DFT results

Y3Al5O12 garnet, Se on the O site / hybrid DFT (HSE06) (remark: this charge state isn't settled) / nearest-neighbor Se-Al distance (charge state -1) 2.19 Å / Δr(Se) from the lattice site, q = -1 0.26 Å